First-principles data

(1 1 0) rock salt lead polonide surface, d_slab = 13.9 Å by PET-MAD-S 1.6 (machine-learned potential) => surface energy γ 0.20 J m⁻²